According to r2SCAN+rVV10, an F atom (bonded to Ti, and to Hf of the surface; one of 2 alike) of intact adsorbed TiF4 on hydroxylated m-HfO2(-111) with terminal and bridging OH coverages of 2.3 and 2.3 nm⁻² (coverage 0.76 per nm²) has a d_F-Ti of 1.88 angstrom, an adsorbate–surface F–Hf bond length of 2.22 angstrom and a height above the topmost non-hydrogen atom of the adsorbate-free surface of 0.4 angstrom.